Computed values

formula & symmetry & functional & remark & formation energy referenced to the Cm phases of Ga2AlAsSb2 and In2AlAsSb2 [meV per atom] \\
\hline
InGaAlAsSb2 & P1, No. 1 & WC & doubtful: it includes the strain energy of another functional's geometry & -4.804 \\